First-principles data

1. SrMg₅N₄ (P3̄m1): HSE06 hybrid DFT calculated least direct gap 2.77 eV, calculated band gap with spin-orbit coupling 2.77 eV, density 3.45 g/cm³, energy above competing phases 82 meV/atom
2. BeCN₂ (I4₁22): r2SCAN meta-GGA density 1.43 g/cm³, energy above competing phases 425 meV/atom, cohesive energy 5.42 eV/atom